According to LDA, SiGe in R3m (remark: doubtful: it includes the strain energy of another functional's geometry) has an energy relative to the P4322 order of 0.722 meV/atom.